Calculated properties

r2SCAN meta-GGA predicts that Ru4GeSi3 (R3) (remark: doubtful: the gap is so narrow that the bands may be inverted) has a hole mass (harmonic mean over directions) of 1.258 m_e.

PBE+rVV10L gives stannite-type CuZn2GaS4 (ε_[001] = +2%, uniaxial) a hole mass (harmonic mean over directions) of 0.417 m_e.

mBJ+SOC gives Cd3HgS2Se2 (Pmm2) a hole mass (harmonic mean over directions) of 0.419 m_e.

DFT (PBEsol) predicts that CsPbCl2Br perovskite (P4/mmm) (ε_[100] = -2%, uniaxial) has a hole mass (harmonic mean over directions) of 0.155 m_e, an energy relative to the unstrained cell of 2.968 meV/atom and a uniaxial stress, positive in tension of -1.257 GPa.

DFT (PBEsol) gives TiSn2HfO8 (P-1) a hole mass (harmonic mean over directions) of 1.754 m_e, a shear modulus (Hill average) of 96.09 GPa, a Young's modulus (Hill average) of 249.8 GPa, a Poisson's ratio (Hill average) of 0.300 and a longitudinal speed of sound in a polycrystal of 6.960 km/s.

DFT (PBEsol) gives SnSiO4 (I41md) a hole mass (harmonic mean over directions) of 1.372 m_e, a shear modulus (Hill average) of 95.53 GPa, a Young's modulus (Hill average) of 249.8 GPa, an elastic constant C11 of 411.4 GPa, an elastic constant C12 of 11.47 GPa and an elastic constant C13 of 156.3 GPa.

LAK gives HfZrO4 (R-3m) a hole mass (harmonic mean over directions) of 0.727 m_e.

SCAN gives HgZn2S3 (P3m1) (biaxial ε_∥ = +1%, (0001) plane) a hole mass (harmonic mean over directions) of 0.405 m_e.

DFT (PBE) predicts that AlB2N3 (Cmc21) (under an applied pressure of 12 GPa) (remark: doubtful) has a hole mass (harmonic mean over directions) of 1.177 m_e.

r2SCAN meta-GGA predicts that Sr3HfTi2O9 (P4/mmm) (remark: doubtful) has a hole mass (harmonic mean over directions) of 1.633 m_e.

revPBE gives ScCu2InO4 (P2/m) (+0.5% biaxial strain in the (001) plane) (remark: doubtful) a hole mass (harmonic mean over directions) of 4.308 m_e.

DFT-LDA gives tantalum(V) oxide (Cm) a hole mass (harmonic mean over directions) of 2.229 m_e.

DFT (PBEsol) predicts that an isolated sheet of Hf2SnS3Se3 (in-plane ε_xx = ε_yy = -3%) (remark: doubtful: the gap is so narrow that the bands may be inverted) has a hole mass (harmonic mean over directions) of 0.201 m_e.

r2SCAN meta-GGA predicts that zincblende SiGe has a hole mass (harmonic mean over directions) of 0.157 m_e.

DFT (PBE) gives SnGeS4 (I-4) (ε_[100] = +2.4%, uniaxial) (remark: doubtful) a hole mass (harmonic mean over directions) of 0.630 m_e.

DFT (PBEsol) gives B12PbGe (P4/mmm) (remark: doubtful) a hole mass (harmonic mean over directions) of 0.393 m_e.

r2SCAN meta-GGA predicts that Ba3HfTi2O9 (Pmm2) ([010] axis strained by +1.6%, remaining dimensions unchanged) (remark: doubtful) has a hole mass (harmonic mean over directions) of 1.309 m_e.

optB86b-vdW predicts that Hf3ZrS6Se2 (Pm) (biaxial ε_∥ = +1.5%, (001) plane) has a hole mass (harmonic mean over directions) of 0.601 m_e.

r2SCAN+D3(BJ) predicts that KLi2F3 (Immm) (under an applied pressure of 4.5 GPa) (remark: doubtful) has a hole mass (harmonic mean over directions) of 3.027 m_e.

vdW-DF-cx gives LaScSi2O7 (C2) (on the lattice of LaLuSi2O7) (remark: doubtful) a hole mass (harmonic mean over directions) of 2.132 m_e.

GLLB-SC gives BST 50/50 (P4/mmm) (biaxial ε_∥ = +2.4%, (100) plane) (remark: doubtful) a hole mass (harmonic mean over directions) of 1.497 m_e.

DFT (PBE) predicts that CaCd2P2 (P-3m1) (at 3 GPa) has a hole mass (harmonic mean over directions) of 0.187 m_e.

PBE+D3(BJ) gives HfSnO4 (P-3m1) (remark: doubtful) a hole mass (harmonic mean over directions) of 3.056 m_e.

PBE+D3(BJ) predicts that gallium monosulfide (P63mc) (+3.38% shear, axes [1-100] and [11-20]) has a hole mass (harmonic mean over directions) of 0.403 m_e, an energy relative to the unstrained cell of 3.200 meV/atom and a shear stress of 1.413 GPa.

PBE+D4 predicts that caesium bismuth bromide perovskite ([1-100] axis strained by +4.5%, remaining dimensions unchanged) has a hole mass (harmonic mean over directions) of 1.129 m_e.

DFT (PBEsol) predicts that Mg2GeSiN4 (P21) (+1% biaxial strain in the (010) plane, other dimensions held) has a hole mass (harmonic mean over directions) of 1.557 m_e and a mean in-plane stress, positive in tension of 4.040 GPa.

PBEsol+D3 predicts that MgCd2Zn3O6 (C222) (biaxial ε_∥ = -0.5%, (010) plane) has a hole mass (harmonic mean over directions) of 0.355 m_e.

DFT (PBE) predicts that Cs2TaNbO6 (Pmm2) (remark: doubtful) has a hole mass (harmonic mean over directions) of 1.665 m_e.

r2SCAN meta-GGA gives Al2AsSb (R3m) (-1.6% biaxial strain in the (0001) plane) a hole mass (harmonic mean over directions) of 0.223 m_e.

AM05 predicts that Li3LaPAs (P3m1) has a hole mass (harmonic mean over directions) of 0.458 m_e.

DFT (PBEsol) gives tetragonal WO3 (P4/ncc) (-3% uniaxial strain along [110]) (remark: doubtful) a hole mass (harmonic mean over directions) of 1.781 m_e and an energy relative to the unstrained cell of 9.915 meV/atom.

SCAN predicts that CaSrZr2O6 (P4/mmm) (remark: doubtful) has a hole mass (harmonic mean over directions) of 1.285 m_e.